As measured, bulk C (diamond, Fd-3m) has a band gap of 5.48 eV (0 K). PBEsol gives the (111) facet of C (No. 227) (8.2 Å layer with hydrogen surface passivation) a theoretical band gap Eg of 2.84 eV. PBEsol+U predicts that a two-dimensional crystal of Cu2 S2 Se2 W1 (No. 35) (layer count 2) (remark: doubtful) has an E_vac − E_VBM of 5.85 eV. PBE predicts that N2 Sc1 Y1 (No. 123) has a lowest q = 0 optical phonon frequency ν_opt (minus sign if imaginary) of -135.2 cm^-1. revPBE gives Pb_{Al} in B20 PtAl (No. 198) (1 in every 16 substituted) a DOS within ~0.4 eV of EF of 0.135 states/eV per atom. r²SCAN+rVV10 predicts that orthorhombic AgF2 has a DOS within ~0.4 eV of EF of 0.532 states/eV per atom. PBEsol gives the (110) facet of NaCl-type RbBr (14.5 Å thick film) a CBM depth below vacuum of 1.70 eV. PBE gives neutral Lu_{Ag} in Ag1 Bi2 Ir1 Lu2 (No. 160) (24-site supercell) (remark: doubtful: the average over energy may be far from the value at the Fermi level itself, and can even change the other way) a DOS within ~0.4 eV of EF of 0.274 states/eV per atom. PBEsol predicts that the (010) surface of AuCuSn2 (Pnnm) (14.6 Å film) has a theoretical band gap Eg of 0.00 eV.